Task: estimate the HSE06 result for the Li–S complex (Li_Al–S_N) in AlN (charge +1, spin 1, about Cs symmetry, nucleus: N with 3 Al at 1.89 to 1.93 Å and 1 Li at 2.10 Å, with the most spin, mean of 2 alike).
Answer: a_iso(¹⁴N) 11.2 MHz, ¹⁴N anisotropic hyperfine constant b (A∥ = a + 2b) 17.8 MHz, quadrupolar coupling constant CQ for nitrogen-14 5.45 MHz, asymmetry parameter η 0.04, Voronoi spin population of the atom 0.756 electrons and integrated s spin density inside the atomic PAW sphere 0.018 electrons